First-principles data

Ba2CuSi3 (space group Fmmm)
functional: r²SCAN
shear modulus: 43.8 GPa
Young's modulus (Y): 105 GPa
Poisson's coefficient ν: 0.20
density: 4.63 g/cm^3
K: 58.4 GPa
universal anisotropy index A^U: 0.18

La2Rh3CuP4 (space group P-4m2, tetragonal)
functional: r²SCAN
hyperbolic bandwidth: 0.00 eV
⟨ε2^inter⟩ (800–2500 nm): 30

La3MnAlS7 (space group P63, hexagonal)
functional: r²SCAN
maximum spin moment within an atomic sphere: 4.24 μB
average spin splitting in the highest 1 eV of occupied states: 0.015 eV
average spin splitting within 1 eV above the conduction band minimum: 0.006 eV
energy of the lowest competing magnetic order relative to the lowest altermagnetic order: 0.0 meV per magnetic atom

MoCr3 (space group Fm-3m, cubic)
functional: r²SCAN
remark: metallic, and in good metals electrons carry most of the heat
bulk-to-shear modulus ratio: 1.25
speed of sound (longitudinal): 6.32 km s⁻¹
vt: 3.93 km s⁻¹
average acoustic velocity: 4.33 km s⁻¹
Debye temperature TD: 542 K
amorphous limit of the lattice thermal conductivity: 1.4 W/(m K)

Ba10As4O3 (space group I4/mmm)
functional: r2SCAN+rVV10
O 2p orbital occupancy per atom: 5.3
occupied O 2p band centre relative to EF: -4.53 eV

Y4SiPTe2 (space group P2/m, monoclinic)
functional: r2SCAN+rVV10
nearest-neighbour bond length d(Y–P): 2.84 Å
nearest-neighbour bond length d(Y–Si): 2.84 Å
nearest-neighbour bond length d(Y–Te): 3.12 Å

YMgZn2Ga2 (space group P-3m1)
functional: r²SCAN
modulus of the gallium nuclear quadrupole coupling e²Qq/h: 35.6 MHz
Ga NQR frequency ν_NQR (highest line): 17.8 MHz

Y2WO4(TeO3)2 (space group C2/c, monoclinic)
functional: r²SCAN
me*: 8.00 mₑ

Mg3Rh2Cu3 (space group Pmmm, orthorhombic)
functional: r²SCAN
ε″ (interband, 3 eV): 11
ε″ (interband, 5 eV): 5.5

BaSr2Pt (space group Cc, monoclinic)
functional: r²SCAN
Ba 5p orbital occupancy per atom: 6.0
occupied Ba 5p band centre relative to EF: -14.28 eV
Pt 5d orbital occupancy per atom: 9.6
occupied Pt 5d band centre relative to EF: -2.95 eV

Na3As (space group Fm-3m, cubic)
functional: r²SCAN
As 4s orbital occupancy per atom: 1.8
occupied As 4s band center relative to the valence band maximum: -9.08 eV
As 4p orbital occupancy per atom: 4.8
occupied As 4p band center relative to the valence band maximum: -0.96 eV

La3Al2I2 (space group C2/m)
functional: r2SCAN+rVV10
mean Bader effective charge QB of La: 1.24 e
mean Bader effective charge QB of Al: -1.08 e
mean Bader effective charge QB of I: -0.78 e

Au4Sn5Bi (space group Immm, orthorhombic)
functional: r²SCAN
mean Bader effective charge QB of Au: -0.88 e
mean Bader effective charge QB of Sn: 0.62 e
mean Bader effective charge QB of Bi: 0.40 e

TiRuIrGa (space group F-43m, cubic)
functional: r²SCAN
bulk modulus: 249 GPa

BiN2F5 (space group Immm, orthorhombic)
functional: r2SCAN+rVV10
me*: 1.60 mₑ

SrAu2Br8 (space group I422, tetragonal)
functional: r2SCAN+rVV10
Au 5d orbital occupancy per atom: 9.2
occupied Au 5d band center relative to the valence band maximum: -3.80 eV
Br 4p orbital occupancy per atom: 5.4
occupied Br 4p band center relative to the valence band maximum: -1.67 eV

Mg5NiAg6 (space group Immm, orthorhombic)
functional: r²SCAN
formation energy from the elements: -0.1 eV per atom

Pd2In2Bi (space group P4/mbm, tetragonal)
functional: r²SCAN
volume-normalized absorption cross section of a small nanosphere in water (400–700 nm): 15 μm²/μm³
volume-normalized absorption cross section of a small nanosphere in water (700–1350 nm): 2.9 μm²/μm³

GdRu2Si2 (space group I4/mmm)
functional: r²SCAN
mean Gd Bader volume: 16.6 Å3
mean Ru Bader volume: 19.4 Å3
mean Si Bader volume: 14.2 Å3

C5H11O6P (space group P-1)
functional: r2SCAN+rVV10
formation energy from the elements: -0.7 eV per atom

GaF3 (space group Im-3, cubic)
functional: HSE06
calculated direct gap Eg^dir: 7.66 eV
calculated Eg^SOC: 7.64 eV
lab value: GaF3 (R-3c): band gap = 9.8 eV

B2 ZrRu
functional: r²SCAN
mean Bader effective charge QB of Zr: 1.55 e
mean Bader effective charge QB of Ru: -1.55 e

Cu3Ni2RhO6 (space group C2/m)
functional: r2SCAN+U
formation energy from the elements: -0.9 eV per atom

Gd3SiI3 (space group I4132, cubic)
functional: r2SCAN+rVV10
Gd-5d N(EF) per eV per Gd atom: 0.66
Gd-4f N(EF) per eV per Gd atom: 0.055
Si-3p N(EF) per eV per Si atom: 0.061
I-5p N(EF) per eV per I atom: 0.035